Calculated properties

Bi on Si's site in alpha-quartz SiO2 (P3221) (net spin 1 μB at charge 0 and 0 μB at charge -1) was studied in HISS (remark: other motions may carry the capture; one vibration describes it poorly; such barriers missed their lab check, and real ones can be far lower), where its Marcus barrier for electron capture in charge state 0 equals 2.18 eV.
Ruthenium-on-silicon-site plus silicon monovacancy pair in RuSi (No. 221) was studied in GGA-PBEsol (remark: not checked against measurements), where its binding energy E$_{b}$ (Si vacancy and Ru on Si's site, > 0 is attractive) equals 0.04 eV.
Within r2SCAN+rVV10 on rescaled PBEsol geometries, the open [11$\bar{2}$] step on the (111) surface of Cu (No. 225) (unreconstructed, one layer high, from the vicinal (354) surface with terraces 10.1 Å wide) (remark: this method missed its lab check) is found to have a step energy per repeat unit along the edge of 634 meV and an E$_{step}$ per unit length of 145.0 meV/Å.
Within r²SCAN, the asymmetric 35.4° grain boundary (1 -4 1)/(-11 -4 5) (Σ27) in fcc Au (remark: not checked against measurements; sensitive to the k-points) is found to have a GB energy of 0.45 J/m^2.
Within r²SCAN, substitutional tin on the strontium site in tausonite (SrTiO$_{3}$) is found to have a minimum Sn–O interatomic distance in charge state +2 of 2.14 Å, a Δr(Sn) from the lattice site, q = +2 of 0.58 Å, a minimum Sn–O interatomic distance in charge state 0 of 2.30 Å and a Δr(Sn) from the lattice site, q = 0 of 0.37 Å.
Within HSE06 on r2SCAN geometries, an O atom (bonded to 3 In and 1 Zn; 3.21 Å from the defect) at interstitial H (charge -1; as a hydroxyl; nearest metals Ga at 2.5 Å, In at 2.6 Å, In at 2.7 Å, Ga at 2.8 Å and In at 3.1 Å) in amorphous In-Ga-Zn oxide (In:Ga:Zn = 4:1:1) (remark: such values missed their lab check; a learned potential made the glass; metals trap two of the electrons, and in HSE06 such forms are almost never as stable as charge +1; includes a lasting rearrangement of the glass) is found to have a NQCC C_Q for ¹⁷O of 1.97 MHz.
The reaction [C6H17N2Si]* + Ru(tmm)(CO)3 → [C6H17N2Si]Ru(tmm)(CO)2* + CO (Ru(tmm)(CO)3 = tricarbonyl(trimethylenemethane)ruthenium) at a full inhibitor layer of bis(dimethylamino)dimethylsilane (bound by SiMe2(NMe2)2 → SiC6H17N2* + ½ H2; 1.9 per nm²) on bare Ru(0001) (1.57 nm² cell) was studied in r2SCAN+rVV10 (remark: an unconfirmed saddle), where its net Bader charge of the reacting N atom at the TS equals -1.46 e, its net Bader charge of the reacting Ru atom at the TS equals 0.87 e and its net Bader charge of the reacting C atom at the TS equals 1.10 e.
Within B2GP-PLYP-D3(BJ)//ωB97X-D3(BJ), the gas-phase dissociation InHMeCl → InMeCl + H (remark: not checked against measurements) is found to have a bond dissociation energy at 0 K of 2.78 eV.